DFT results

PbGeSi4N8 in I-4 was studied in PBEsol, where its lowest q = 0 optical phonon frequency ν_opt (minus sign if imaginary) equals 111.2 cm⁻¹.